At the r2SCAN+rVV10 level, AcRb2S4Y (No. 10) shows an electron density of states mass of 0.96 m_e, an effective density of conduction states at 300 K of 2.4e+19 per cm³, a distance to the next conduction band of 0.06 eV, a hole mass of 1.2 m_e, a hole density of states mass of 1.6 m_e and an effective density of valence states at 300 K of 5e+19 per cm³.
At the r2SCAN+rVV10 level, CaCs2EuSb2 (No. 115) shows an electron density of states mass of 0.56 m_e, an effective density of conduction states at 300 K of 1e+19 per cm³, a distance to the next conduction band of its spin of 0.02 eV and a distance to the next valence band of its spin of 0.00 eV.
At the r²SCAN level, CoCr2SSe3 (No. 8) shows an electron density of states mass of 10 m_e, an effective density of conduction states at 300 K of 8.1e+20 per cm³, a distance to the next conduction band of its spin of 0.36 eV, a hole mass of 0.90 m_e, a hole density of states mass of 1.7 m_e and an effective density of valence states at 300 K of 5.4e+19 per cm³.
At the r²SCAN level, CsH5N2 (No. 62) shows an electron density of states mass of 0.43 m_e, an effective density of conduction states at 300 K of 7.1e+18 per cm³, a distance to the next conduction band of 1.18 eV, a hole mass of 7.2 m_e, a hole density of states mass of 13 m_e and an effective density of valence states at 300 K of 1.2e+21 per cm³.
According to r²SCAN, Ce2YTiN5 (Cmc21) has an electron density of states mass of 7.2 m_e, an effective density of conduction states at 300 K of 4.9e+20 per cm³, a distance to the next conduction band of 0.00 eV, a hole mass of 2.2 m_e, a hole density of states mass of 2.9 m_e and an effective density of valence states at 300 K of 1.3e+20 per cm³.
According to r2SCAN+rVV10, As4SiSr3 (No. 62) has an electron density of states mass of 3.0 m_e, an effective density of conduction states at 300 K of 1.3e+20 per cm³, a distance to the next conduction band of 0.00 eV, a hole mass of 0.54 m_e, a hole density of states mass of 1.2 m_e and an effective density of valence states at 300 K of 3.4e+19 per cm³.
According to r²SCAN, CaInLiN2 (No. 14) has an electron density of states mass of 0.23 m_e, an effective density of conduction states at 300 K of 2.7e+18 per cm³, a distance to the next conduction band of 1.61 eV, a hole mass of 1.0 m_e, a hole density of states mass of 1.3 m_e and an effective density of valence states at 300 K of 3.8e+19 per cm³.
At the r2SCAN+rVV10 level, FO2Rb5 (No. 63) shows an electron density of states mass of 0.47 m_e, an effective density of conduction states at 300 K of 8.1e+18 per cm³, a distance to the next conduction band of 0.62 eV, a hole mass of 8.5 m_e, a hole density of states mass of 15 m_e and an effective density of valence states at 300 K of 1.5e+21 per cm³.
According to r2SCAN+U, CaFe3O12Ti4 (No. 204) has an electron density of states mass of 1.0 m_e, an effective density of conduction states at 300 K of 2.5e+19 per cm³, a distance to the next conduction band of its spin of 0.00 eV, a distance to the conduction bottom of the other spin of 0.05 eV, a hole mass of 4.0 m_e and a hole density of states mass of 4.6 m_e.
According to r2SCAN+rVV10, C21H15BrN2S (No. 2) has an electron density of states mass of 10 m_e, an effective density of conduction states at 300 K of 7.9e+20 per cm³, a distance to the next conduction band of 0.06 eV, a hole mass of 4.9 m_e, a hole density of states mass of 4.7 m_e and an effective density of valence states at 300 K of 2.5e+20 per cm³.
At the r²SCAN level, Ac2ErO6Sc (No. 14) shows an electron density of states mass of 1.2 m_e, an effective density of conduction states at 300 K of 3.3e+19 per cm³, a distance to the next conduction band of 0.16 eV, a hole mass of 3.6 m_e, a hole density of states mass of 6.0 m_e and an effective density of valence states at 300 K of 3.7e+20 per cm³.
According to r2SCAN+rVV10, Br6ErK2Na (No. 14) has an electron density of states mass of 11 m_e, an effective density of conduction states at 300 K of 8.5e+20 per cm³, a distance to the next conduction band of 0.00 eV, a hole mass of 8.0 m_e, a hole density of states mass of 8.1 m_e and an effective density of valence states at 300 K of 5.8e+20 per cm³.